{"formula": "2×2 Al adatom structure of clean AlN(0001)", "case": "reaction GeH4(g) → GeH3* + H* (dissociative adsorption; GeH3 goes to the Al rest atom and H to the Al adatom) at an adatom and the nearest rest atom (bare Al and bare Al), 1.00 nm² cell", "xc": "HSE06-D3(BJ)//r2SCAN+rVV10", "remark": "not checked against measurements; one fragment hasn't reached its own site; other bonds change too; the product isn't quite the equation's", "reaction energy with the separated reactants as the zero of energy, to the product [eV]": -1.89}
{"formula": "CH2NH2* → CH2* + NH2* on Al/Ir-terminated IrAl(110)", "xc": "r2SCAN+rVV10//rev-vdW-DF2", "remark": "not checked against measurements", "ΔEr (each adsorbed species calculated separately) [eV]": 0.01}
{"formula": "amorphous Si3N4 surface with 4.3 NH2 nm⁻² and 4.3 NH nm⁻²", "case": "reaction Mo(CO)6 → Mo(CO)5* + CO at a full inhibitor layer of butyltrihydroxysilane (bound by Si(nBu)(OH)3 + NH2* → SiC4H11O3* + NH3; 3.4 per nm²), less one molecule per cell,, 1.16 nm² cell", "xc": "rev-vdW-DF2//r2SCAN+rVV10", "remark": "not checked against measurements; its edge-sharing tetrahedra may be unusually reactive; one patch of a glass that a learned potential made; the reference layer relaxed to a lower form; the slab has a lower form", "ΔEr for forming the adsorbed products from the non-interacting reactants [eV]": 0.99, "ΔE_rxn (separated reactants → separated products) [eV]": 0.78}
{"formula": "bare molybdenum(110)", "case": "reaction Hf(NO3)4 → HfN4O12* (scission of its N-O bond), 1.12 nm² cell", "xc": "optB88-vdW//r2SCAN+rVV10", "remark": "not checked against measurements; other bonds change too", "ΔEr for forming the adsorbed products from the non-interacting reactants [eV]": -9.90}
{"formula": "monoclinic ZrO2(-111), hydroxylated (4.5 bridging OH per nm²)", "case": "reaction [C4H9O]* + Ru(tmm)(CO)3 → [C4H9O]Ru(tmm)(CO)2* + CO (Ru(tmm)(CO)3 = tricarbonyl(trimethylenemethane)ruthenium) at a full inhibitor layer of butanal (bound by butanal + H* → C4H9O*; 3.0 per nm²), 1.33 nm² cell", "xc": "HSE06-D3(BJ)//r2SCAN+rVV10", "remark": "not checked against measurements", "ΔEr for forming the adsorbed products from the non-interacting reactants [eV]": 1.58}
{"formula": "AlCl3F* -> AlCl3* + F* on γ-TiAl(110) with Al termination", "xc": "optB88-vdW//rev-vdW-DF2", "remark": "this method puts whole depositions too far uphill", "ΔEr (each adsorbed species calculated separately) [eV]": 0.04}
{"formula": "W(110) with 3.5 I/nm² on the terrace", "case": "etch step *WI + *I → WI2(g) (the W is an adatom, and takes I from the terrace), 1.13 nm² cell", "xc": "RPBE//r2SCAN+rVV10", "remark": "not checked against measurements; another form of the site takes a further ligand with no barrier; the open-shell product is less sure", "reaction energy with the separated products as the final state [eV]": 5.42}
{"formula": "dissociation of adsorbed CCHCH2CCCH2CH2CO into adsorbed CCHCHCCCH2CH2CO and H on Ru(0001)", "xc": "r2SCAN+rVV10//rev-vdW-DF2", "remark": "not checked against measurements", "ΔEr (each adsorbed species calculated separately) [eV]": -0.31}
{"formula": "the reaction CH2OH* → CH2* + OH* on Si-terminated tetragonal MoSi2(112)", "xc": "r2SCAN+rVV10//rev-vdW-DF2", "remark": "not checked against measurements", "ΔEr (each adsorbed species calculated separately) [eV]": -1.56}
{"formula": "Si(100)-(2×1), with one H on each dimer atom", "case": "etch step (*Si)2(*SiH)SiF + HF(g) → (*Si)2SiF2 + *SiH2 (HF breaking the Si-Si dimer bond; doped with As; As in place of a subsurface Si, two bonds from the site), 1.18 nm² cell", "xc": "RPBE//r2SCAN+rVV10", "remark": "not checked against measurements; a state is metallic, and so sensitive to the k-mesh; for very heavy doping, and the dopant's effect is uncertain by about 0.1 eV", "product energy minus the sum of the isolated reactant energies [eV]": -0.85}
{"formula": "dissociation of adsorbed Ir(CH2CHCHCH2) into Ir* and CH2CHCHCH2* on Ir(111)", "xc": "r2SCAN+rVV10//rev-vdW-DF2", "remark": "this method puts whole depositions too far uphill", "ΔEr (each adsorbed species calculated separately) [eV]": 0.41}
{"formula": "surface reaction CO* → C* + O* over the Al-terminated (100) plane of RuAl", "xc": "RPBE//rev-vdW-DF2", "remark": "not checked against measurements", "ΔEr (each adsorbed species calculated separately) [eV]": -0.27}
{"formula": "alpha-cristobalite SiO2 (101) surface, single silanol coverage 4.9 /nm²", "case": "reaction O-Zr(C5H5)(NMe2)2* → O-ZrH(C5H5)(NMe2)* + MeN=CH2 (β-hydride elimination; following O-H* + ZrCp(NMe2)3 → O-Zr(C5H5)(NMe2)2* + HNMe2; the grafted Zr is bonded to one O of the surface), 1.63 nm² cell", "xc": "RPBE//r2SCAN+rVV10", "remark": "not checked against measurements", "ΔE to the non-interacting products (reaction energy) [eV]": 1.48, "energy change of reaction to the separated products at the most favorable site identified [eV]": 1.43, "ΔE_rxn (adsorbed products, before desorption) [eV]": 1.33, "desorption energy of the gaseous product [eV]": 0.15}
{"formula": "aminated monoclinic HfO2(001), with 3.8 bridging NH2 and 3.8 bridging OH per nm²", "case": "etch step *Hf + *OH + HCl(g) + H2O(g) → *Hf-Cl + H2O(g) + H2O(g) (HCl turning OH into H2O, with H2O as the proton's relay), 1.06 nm² cell", "xc": "HSE06-D3(BJ)//r2SCAN+rVV10", "remark": "not checked against measurements; other bonds change too; the surface is metastable, as it has a lower form", "ΔE_rxn (separated reactants → separated products) [eV]": 0.58, "energy change from the separated reactants to the products as adsorbed, desorption not included [eV]": -1.93, "co-desorption energy of the two gaseous products [eV]": 2.51}
{"formula": "(110)-oriented rutile TiO2 with a bare surface", "case": "etch step *Ti + *OH + HBr(g) → *Ti-Br + H2O(g) (HBr turning OH into H2O; once the site has reacted with 1 HBr), 1.15 nm² cell", "xc": "RPBE//r2SCAN+rVV10", "remark": "not checked against measurements; sensitive to the slab's thickness", "ΔE_rxn (separated reactants → separated products) [eV]": 0.35, "ΔE_rxn (separated reactants → separated products, most favourable site found) [eV]": 0.36, "energy change from the separated reactants to the products as adsorbed, desorption not included [eV]": -0.49}
{"formula": "Cu2O(100) model of the Cu native oxide, with 5.6 bridging OH sites per nm²", "case": "reaction O-[C3H9Si]* + HfCl4 → O-HfCl3* + [C3H9Si]Cl at a full inhibitor layer of (dimethylamino)trimethylsilane (bound by SiMe3(NMe2) + H* → SiC3H9* + C2H7N; 2.8 per nm²), 1.43 nm² cell", "xc": "HSE06-D3(BJ)//r2SCAN+rVV10", "remark": "not checked against measurements; other bonds change too", "ΔEr for forming the adsorbed products from the non-interacting reactants [eV]": 1.20, "ΔE_rxn (separated reactants → separated products) [eV]": -0.44}